Simulation summary

CdHg5Te6 (P31m, #157) by HSE06 (remark: doubtful: the gap is so narrow that the bands may be inverted) => mean electron mass 0.02 m_e
stannous chloride (SnCl2) (C2/m, #12), nanosheet, 1 layer by HSE06 => mean electron mass 0.56 m_e
BiTe2 (C2/m), sheet, 3 layers by r²SCAN+D3(BJ) (remark: doubtful) => mean electron mass 0.41 m_e
Bi4MoO12W (C2, #5) by LDA (remark: doubtful) => mean electron mass 1.26 m_e
ordered InSe0.5S0.5 (P6_3mc, #186), nanosheet, 1 layer by rVV10 => mean electron mass 0.20 m_e
BaMgS2 (Pnma, #62) by r²SCAN => mean electron mass 0.50 m_e
Br6Li2Re (P-31m, #162) by rVV10 (remark: not the ground state; doubtful) => mean electron mass 2.18 m_e
SSeZr (P2/m, #10) by r²SCAN+D3(BJ) => mean electron mass 0.50 m_e
At4MgSn (C2/m, #12) by vdW-DF-cx => mean electron mass 0.27 m_e
ordered In0.2Al0.8Sb (I-4m2, #119) by revTPSS => mean electron mass 0.29 m_e
LiAgSO4 (I-4) by GGA-PBEsol => mean electron mass 0.61 m_e
RbK5P2 (P3m1) by r²SCAN+D3(BJ)-ATM => mean electron mass 0.19 m_e